## LaAg6Sn6 (Immm)
r²SCAN results
PDOS(E_F) of lanthanum 5d orbitals per eV per atom of La: 0.56
PDOS(E_F) of lanthanum 4f orbitals per eV per atom of La: 0.15
PDOS(E_F) of silver 4d orbitals per eV per atom of Ag: 0.053
PDOS(E_F) of tin 5s orbitals per eV per atom of Sn: 0.085
PDOS(E_F) of tin 5p orbitals per eV per atom of Sn: 0.37

## Th5GeSe4 (#71)
r2SCAN+rVV10 results
PDOS(E_F) of thorium 6d orbitals per eV per atom of Th: 0.69
PDOS(E_F) of thorium 5f orbitals per eV per atom of Th: 0.44
PDOS(E_F) of germanium 4s orbitals per eV per atom of Ge: 0.002
PDOS(E_F) of germanium 4p orbitals per eV per atom of Ge: 0.14
PDOS(E_F) of selenium 4p orbitals per eV per atom of Se: 0.045

## Y3ScRh (C2/m)
r²SCAN results
PDOS(E_F) of yttrium 4d orbitals per eV per atom of Y: 0.99
PDOS(E_F) of scandium 3d orbitals per eV per atom of Sc: 1.11
PDOS(E_F) of rhodium 4d orbitals per eV per atom of Rh: 0.12

## Y3Pt12Ga (#123)
r²SCAN results
PDOS(E_F) of yttrium 4d orbitals per eV per atom of Y: 0.19
PDOS(E_F) of platinum 5d orbitals per eV per atom of Pt: 0.75
PDOS(E_F) of gallium 4s orbitals per eV per atom of Ga: 0.015
PDOS(E_F) of gallium 4p orbitals per eV per atom of Ga: 0.13

## Mn2TaTe6 (#12)
r2SCAN+rVV10 results
PDOS(E_F) of manganese 3d orbitals per eV per atom of Mn: 0.24
PDOS(E_F) of tantalum 5d orbitals per eV per atom of Ta: 0.63
PDOS(E_F) of tellurium 5s orbitals per eV per atom of Te: 0.009
PDOS(E_F) of tellurium 5p orbitals per eV per atom of Te: 0.37

## Ti6NbCo5 (#71)
r²SCAN results
PDOS(E_F) of titanium 3d orbitals per eV per atom of Ti: 0.49
PDOS(E_F) of niobium 4d orbitals per eV per atom of Nb: 0.56
PDOS(E_F) of cobalt 3d orbitals per eV per atom of Co: 0.22

## SrMgIn2Al (#119)
r²SCAN results
PDOS(E_F) of strontium 4d orbitals per eV per atom of Sr: 0.26
PDOS(E_F) of indium 5s orbitals per eV per atom of In: 0.023
PDOS(E_F) of indium 5p orbitals per eV per atom of In: 0.29
PDOS(E_F) of aluminum 3p orbitals per eV per atom of Al: 0.12

## MgRh4 (#87)
r²SCAN results
PDOS(E_F) of rhodium 4d orbitals per eV per atom of Rh: 1.06

## La2Ag6Al9 (P6/mmm)
r²SCAN results
PDOS(E_F) of lanthanum 5d orbitals per eV per atom of La: 0.52
PDOS(E_F) of lanthanum 4f orbitals per eV per atom of La: 0.078
PDOS(E_F) of silver 4d orbitals per eV per atom of Ag: 0.046
PDOS(E_F) of aluminum 3p orbitals per eV per atom of Al: 0.29

## Y2Ni3Ge (#194)
r²SCAN results
PDOS(E_F) of yttrium 4d orbitals per eV per atom of Y: 0.45
PDOS(E_F) of nickel 3d orbitals per eV per atom of Ni: 0.49
PDOS(E_F) of germanium 4s orbitals per eV per atom of Ge: 0.021
PDOS(E_F) of germanium 4p orbitals per eV per atom of Ge: 0.35

## ordered BaAu2Sn1.5Ge0.5 (#115)
r²SCAN results
PDOS(E_F) of barium 5d orbitals per eV per atom of Ba: 0.46
PDOS(E_F) of gold 5d orbitals per eV per atom of Au: 0.11
PDOS(E_F) of tin 5s orbitals per eV per atom of Sn: 0.047
PDOS(E_F) of tin 5p orbitals per eV per atom of Sn: 0.56
PDOS(E_F) of germanium 4s orbitals per eV per atom of Ge: 0.077
PDOS(E_F) of germanium 4p orbitals per eV per atom of Ge: 0.44

## Ba2MgAg3Zn4 (#115)
r²SCAN results
PDOS(E_F) of barium 5d orbitals per eV per atom of Ba: 0.92
PDOS(E_F) of silver 4d orbitals per eV per atom of Ag: 0.031
PDOS(E_F) of zinc 3d orbitals per eV per atom of Zn: 0.005